| crystal | symmetry | functional | volume [Å³ per atom] |
|---|---|---|---|
| K₂GeH₆ | Fm-3m | r²SCAN | 13 |